First-principles data

Formula	Symmetry	Case	Method	Remark	Result
m-HfO2	-	Ta at an interstitial site (Ta_i), net spin moment: 1 μB for charge +2, 0 μB for charge +1	DFT-HSE06	such energies were too low in their lab check	vertical optical emission energy, conduction band to defect, charge +2 before capture 0.86 eV; vertical photoionization energy for electron emission from charge state +1 2.36 eV
wurtzite GaN	P63mc	Au on Ga's site, in its lowest form at each charge	DFT-r2SCAN	not checked against measurements	lowest eigenvalue of the elastic dipole tensor in charge state 0 (positive for lattice expansion) 6.9 eV; second-largest principal component of the elastic dipole tensor for charge state 0 (positive if the defect expands the lattice) 7.6 eV; maximum eigenvalue of the elastic dipole tensor P_ij for q = 0 (positive = expansive) 14.5 eV
gas-phase dissociative ionization e⁻ + MgH(NHMe) → Mg(NHMe) + H⁺ + 2 e⁻	-	-	PBE0-D3(BJ)//ωB97X-D3(BJ)	not checked against measurements	thermochemical threshold E_th(0 K) 16.42 eV
oxidative addition reaction Co(CH2CHCH2)(CO)2 + Si2H6 → Co(CH2CHCH2)(SiH3)2(CO)2 in the gas phase	-	-	PBE0-D3(BJ)//ωB97X-D3(BJ)	the same calculation in ωB97M-V missed its lab check on transition metals' reaction enthalpies; the bond is only partly broken in the product	molar reaction enthalpy Δ_rH at T = 298 K -61.0 kJ mol⁻¹
bare AlN(10-10)	-	C atom (bonded to 3 H and In) of intact adsorbed InMe3, coverage 1.08 per nm²	r2SCAN+rVV10	partly dissociated, with a bond stretched by over 18%; at best metastable, as a reacted form is lower	internuclear distance of the carbon-hydrogen bond 1.09 angstrom; internuclear distance of the carbon-indium bond 2.15 angstrom; height relative to the topmost heavy atom of the surface before adsorption 3.6 angstrom
bilayer of α-In2Se3-type Ga2Se3 (fourfold side up) on α-In2Se3-type Ga2Se3 (fourfold side down) sliding from AbBcA BaCcB to AbBcA CbAaC stacking	-	stacking order: bottom → top, anions: uppercase	optB86b-vdW	not checked against measurements; sensitive to the choice of valence shells	shear DW energy (FK model) 0.655 eV/nm; line energy of a tensile domain wall in the Frenkel-Kontorova model 1.235 eV/nm; Frenkel–Kontorova width of a tensile-type domain wall 6.64 nm
bare (100)-oriented MgO substrate	-	etch step Cl2(g) → Cl (on 1 Mg) + Cl (on 1 O) (Cl2 breaking its Cl-Cl bond), 1.41 nm² slab model	r2SCAN+rVV10	-	barrier ZPE correction (referenced to the adsorbed initial state) -0.01 eV; ΔZPE (separated reactants → TS) 0.01 eV; zero-point energy correction to the adsorption energy prior to reaction 0.01 eV; ZPE(product) − ZPE(separated reactants) 0.01 eV
amorphous Si3N4 with 4.3 NH2 and 4.3 NH per nm² versus amorphous SiO2 with 4.1 OH per nm²	-	initial uptake of tricarbonyl(trimethylenemethane)ruthenium after the inhibitor butanal (100 Pa; a layer with a one-molecule gap in each cell wherever it stays), precursor at 10 Pa	transition-state theory on optB88-vdW//r2SCAN+rVV10 (no better than guessing on published processes)	r2SCAN+rVV10 missed its lab check on sticking probabilities; first steps on ideal surfaces, not a film's selectivity; one patch of a glass that a learned potential made; the limits are for a further step that takes 1 s or no time; the reference surface relaxed to a lower form; the slab has a lower form; this approach missed its lab check on selectivity	lower limit of lg(r_Si3N4/r_SiO2) at 150 °C -7.1; lower limit of lg(r_Si3N4/r_SiO2) at 250 °C -7.1; lower limit of lg(r_Si3N4/r_SiO2) at 350 °C -5.7; upper bound on log10(r_Si3N4/r_SiO2) at 150 °C -2.3; upper bound on log10(r_Si3N4/r_SiO2) at 250 °C 0.5; upper bound on log10(r_Si3N4/r_SiO2) at 350 °C 2.6
Si0.5Ge0.5(100), with OH on each dimer's Si and H on its Ge, on alternate sides of the row	-	reaction Ge-H* + aniline → Ge-NHPh* + H2, slab cell with a surface area of 1.22 nm²	HSE06-D3(BJ)//r2SCAN+rVV10	not checked against measurements; one random arrangement of the alloy	ΔE_rxn (separated reactants → adsorbed products) -0.37 eV; reaction energy to the fully separated products, referenced to the separated reactants -0.26 eV; gaseous product desorption energy 0.11 eV
baddeleyite (ZrO2)	-	Tc incorporated on the Zr sublattice (TcZr), minimum-energy configuration at every charge state	DFT-HSE06	the supercell may bias an open shell's anisotropy; not checked against measurements	∂E^f/∂ε_biax, (001) plane, tensile ε > 0, q = -1, E_F = VBM 5 meV/%; dE_f/dε (uniaxial stress ∥ [100], tensile ε > 0, q = -1, E_F = E_VBM) -45 meV/%
gas-phase dissociative electron attachment e⁻ + SiMe3(Me-amd) → SiMe3⁻ + Me-amd	-	Me-amd: N,N'-dimethylacetamidinato	B2GP-PLYP-D3(BJ)//ωB97X-D3(BJ)	not checked against measurements	thermochemical threshold E_th(0 K) 3.42 eV
a-Al2O3 slab with 7.2 surface OH per nm²	-	reaction Mo(CO)6 → Mo(CO)5* + CO at a full inhibitor layer of benzotriazole (bound by benzotriazole + OH* → C6H4N3* + H2O; 3.6 per nm²), less one molecule per cell,, slab cell with a surface area of 1.11 nm²	r2SCAN+rVV10	not checked against measurements; one patch of a glass that a learned potential made; the slab has a lower form	saddle-point energy relative to the isolated reactants 0.65 eV; E_a from the adsorbed state 1.48 eV; ΔE_rxn (separated reactants → adsorbed products) 0.62 eV; reaction energy to the fully separated products, referenced to the separated reactants 0.68 eV
methyl-terminated amorphous SiO2 with residual OH (2.8 Si-CH3 and 1.4 OH per nm²), a model of SiOCH	-	MoOCl4 adsorbed, slab cell with a surface area of 1.45 nm²	ωB97M-V//r2SCAN+rVV10	not checked against measurements; one patch of a glass that a learned potential made; the slab may have a lower form	molecular ΔE_ads (negative for binding) -0.86 eV
(2×1)-reconstructed Ge(100) carrying one Cl on every dimer atom	-	etch step H(g) → H (on its neighbour Ge), with the surface's Ge-Ge parted (the first reaction of H• near the Ge-Ge back bond of (*Ge)2(*GeCl)GeCl), A = 1.28 nm² per surface cell	rev-vdW-DF2//r2SCAN+rVV10	r2SCAN+rVV10 missed its lab check on barriers; a lower path may exist; another bond may react more easily; semilocal DFT tends to lower or remove radicals' barriers; the saddle may be that of another motion	intrinsic activation energy (relative to the adsorbed reactant) 0.01 eV; ΔE_TS (relative to the separated reactants) -0.06 eV; reverse activation barrier, E_a,rev 1.16 eV; overall barrier (largest rise from any state to a later one) 0.01 eV
zinc-blende GaP	F-43m	Si interstitial migration, path: the lowest for long-range travel, charge +2	DFT-r2SCAN	a rival form or path lies close; not checked against measurements	E_m(ΔV/V_0 = -1.5%, hydrostatic strain) 0.999 eV; E_m(ΔV/V_0 = +1.5%, hydrostatic strain) 1.013 eV; migration energy at -2% biaxial strain in the (001) plane for the most favorable orientation 0.920 eV; migration energy at +2% biaxial strain in the (001) plane for the most favorable orientation 0.981 eV; minimum hopping barrier among orientations at ε = -1% under uniaxial stress σ ∥ [110] 0.929 eV; minimum hopping barrier among orientations at ε = +1% under uniaxial stress σ ∥ [110] 0.915 eV
F⁻ coordination to aqueous [MnF3(H2O)3] forming [MnF4(H2O)2]⁻ with loss of H2O	-	-	PBE0-D3(BJ)/SMD//B3LYP-D4 with no outer waters	the same calculation in ωB97M-V/SMD missed its lab check; the method's mean absolute error on like measurements is 8.8 log units	log10 K_assoc at T = 25 °C 15.0
CoAl	Pm-3m	free-standing 2.4 nm thick (110) film, 12 atomic layers thick, [1-10] transport direction, T = 300 K	DFT-PBEsol	not checked against measurements	ballistic electrical conductance per unit transverse length 11.4 G₀/nm; ballistic conductance per unit area 0.370 ×10¹⁵ S/m²; ballistic conductance per unit area relative to bulk 0.849; ratio of electrical conductivity to that of the bulk for a common constant relaxation time 0.687
the gas-phase dissociation Mo(OAc)3 → Mo(OAc)2 + OAc	-	-	r2SCAN-D4//ωB97X-D3(BJ)	not checked against measurements	bond dissociation energy D_0 3.97 eV
gaseous SiClBrI	-	name: bromochloroiodosilyl radical	ωB97M-V//ωB97X-D3(BJ)	-	change in cation energy upon geometry optimization from the neutral structure -1.08 eV; change in anion energy upon geometry optimization from the neutral structure -0.97 eV
a-InGaZnO (In:Ga:Zn = 1:1:2) with one O atom replaced by N	-	oxygen site, original nearest neighbors: Zn 1.97 Å, In 2.12 Å, In 2.17 Å, In 2.30 Å	DFT-r2SCAN	a learned potential made the glass; not checked against measurements, and a related check on crystals missed; a single hole may be bound too weakly; one site in one model	transition level ε(+/0) measured down from the CBM 0.82 eV; transition level ε(0/-) measured down from the CBM 0.71 eV; transition level ε(+/0) measured from the VBM 0.53 eV; transition level ε(0/-) measured from the VBM 0.65 eV
amorphous InGaZnO_x (In/Ga/Zn molar ratio 1/2/1)	-	O atom (bonded to 1 In and 2 Ga; 3.74 Å from the defect) at an O vacancy (charge +2; the missing O was bonded to 2 Ga and 1 Zn; nearest metals Zn at 2.1 Å, Ga at 2.7 Å, Ga at 2.9 Å, Ga at 3.3 Å and Ga at 3.3 Å)	DFT-r2SCAN	not checked against measurements; a learned potential made the glass; includes a lasting rearrangement of the glass; without the cell's charged background, about 0.2 eV higher per unit of positive charge; with the core hole its sign may differ	initial-state ΔBE(O 1s) vs. the O mean in the defect-free film 0.14 eV; change in the atom's initial-state O 1s binding energy on introducing the defect -0.10 eV
HF/TiO2(110) (rutile, 5.2 molecules nm⁻² adsorbed on the clean surface)	-	reaction HF(g) → HF(surface, split or whole), A = 1.15 nm² per surface cell	rev-vdW-DF2//r2SCAN+rVV10	not checked against measurements; a rebuilt layer, which a real surface needn't reach; sensitive to the slab's thickness	coverage-averaged reaction energy, 0 → this coverage -1.32 eV; mean differential reaction energy over the coverage step from 3.5 per nm² to this coverage -1.15 eV
a-InGaZnO4 (cooling rate 270 K/ps)	-	In atom (with a share of the trapped electrons; neighbours O at 2.09, 2.14, 2.15 and 2.44 Å; nearest metal In at 2.86 Å; 2.17 Å from the defect) at an O vacancy (charge 0; the missing O was bonded to 2 In and 1 Ga; nearest metals In at 1.0 Å, In at 2.2 Å, Ga at 2.9 Å, Ga at 3.4 Å and Zn at 3.7 Å)	LAK on r2SCAN geometries	such values missed their lab check, which had only other elements; a learned potential made the glass; the structure isn't a minimum in HSE06	¹¹⁵In NQCC (C_Q) -186 MHz; asymmetry η_Q of the quadrupole coupling tensor 0.64
a free-standing (110) film of 8 cation layers cut from polar orthorhombic (Pca21) Hf0.5Zr0.5O2	-	polar axis c, Hf and Zr in alternate planes, with 1 × (3 O replaced by 2 N) on each face per 37 Å² cell	r2SCAN+rVV10	not checked against measurements	film-center polar displacement along the bulk polar direction divided by the bulk polar displacement 82 %; in-plane polar displacement of cations relative to anions at the film centre (magnitude) 0.237 angstrom; mid-film cation–anion polar displacement (out-of-plane magnitude) 0.011 angstrom